Calculated properties

W2S3Se (space group P21/m) was studied in GFN1-xTB (tight binding), where its energy per atom referenced to the Pmm2 atomic arrangement equals 5.083 meV per atom.